Simulation summary

[HSE06 ΔSCF on r2SCAN+rVV10 geometries] (0001) face of low quartz (α-SiO2), terminated by geminal silanols at 9.7 per nm², surface Si atom (bonded to 3 O, and to O of the adsorbate; 1.0 Å below the adsorbate-free surface's top heavy atom) beside reacted atomic O (turned into HO2 (with OH from the slab, on Si)), adsorbate coverage of 0.70 per nm² (remark: its lab check passed, but had no case like this; other products may be lower): Si 2p3/2 XPS peak position on a binding-energy scale zeroed at the adsorbate-free surface's vacuum level and calibrated with one measured line = 108.69 eV, Si 2p3/2 chemical shift referenced to the substrate's own Si 2p3/2 line = -0.04 eV
[RPBE ΔSCF on r2SCAN+rVV10 geometries] bare RuAl(110), Si atom (in C4H11NSi; bonded to H and N, and to 2 Ru and Al of the surface) of reacted SiH3(NEt2) (split into C4H11NSi (on Al and Ru) and 2 × H (on Ru)), coverage 1.00 per nm² (remark: its lab check passed, but had no case like this; other products may be lower): Si 2p3/2 core-level binding energy relative to EF (calibrated against one experimental peak) = 99.34 eV
[r2SCAN ΔSCF on r2SCAN+rVV10 geometries] bare NiAl(110), Si atom (bonded to 2 Cl, and to 2 Ni of the surface) of intact adsorbed SiH2Cl2, coverage 1.08 per nm² (remark: its lab check passed, but had no case like this; partly dissociated, with a bond stretched by over 18%): Si 2p3/2 core-level binding energy relative to EF (calibrated against one experimental peak) = 101.46 eV
[PBEsol ΔSCF on r2SCAN+rVV10 geometries] bare Si(100) slab with p(2×2) dimer buckling, surface Si atom (bonded to 3 Si, and to Cl of the adsorbate; 0.3 Å below the adsorbate-free surface's top heavy atom; one of 2 alike) beside reacted HfCl4 (split into Cl2Hf (on Si) and 2 × Cl (on Si)), adsorbate coverage of 0.85 per nm² (remark: its lab check passed, but had no case like this; other products may be lower): Si 2p3/2 XPS peak position on a binding-energy scale zeroed at the adsorbate-free surface's vacuum level and calibrated with one measured line = 105.09 eV, Si 2p3/2 chemical shift referenced to the substrate's own Si 2p3/2 line = 0.75 eV